DFT results

| Formula | Symmetry | Case | Functional | Result |
|---|---|---|---|---|
| MgGeO<sub>3</sub> (magnesium metagermanate) | No. 12 | - | GGA-PBEsol | shear modulus 70 GPa; Young's modulus 176 GPa |
| La<sub>2</sub>BiO<sub>2</sub> | No. 64 | (312) facet | r²SCAN | ionization potential 3.07 eV |
| BaLa2Si28N40 | P1 | - | r²SCAN | decomposition energy ΔE<sub>d</sub> (compound minus competing phases) 59 meV per atom |
| HfGe<sub>4</sub>O<sub>10</sub> | No. 12 | - | HSE | calculated min. direct gap 5.73 eV |
| Nb3Ge | P42/n | (130) surface | r²SCAN | surface energy 2.20 J/m² |
| Sc<sub>2</sub>ZrTa<sub>2</sub>C<sub>4</sub> | No. 166 | - | r²SCAN | magnetization M 0.00 μB per atom |
| LaIr<sub>2</sub>B<sub>2</sub> | No. 70 | - | r²SCAN | compression modulus 197 GPa |
| ScSiSb | No. 129 | (111) facet | r²SCAN | WF 4.45 eV |
| Pb<sub>4</sub>La<sub>2</sub>SnTe<sub>9</sub> | No. 12 | - | r²SCAN+rVV10 | magnetization M 0.00 μB per atom |
| CuGa | No. 194 | - | r²SCAN+rVV10 | ΔH<sub>f</sub> -0.02 eV atom⁻¹ |
| kyawthuite (bismuth antimonate) | No. 15 | - | r²SCAN+rVV10 | D<sub>calc</sub> 8.48 g/cm³; decomposition energy ΔE<sub>d</sub> (compound minus competing phases) -81 meV per atom; E<sub>coh</sub> per atom 4.38 eV atom⁻¹ |
| Ca<sub>3</sub>Nb<sub>4</sub>O<sub>12</sub>Cl<sub>2</sub> | No. 15 | - | r²SCAN | shear modulus 41 GPa; Young's modulus 103 GPa |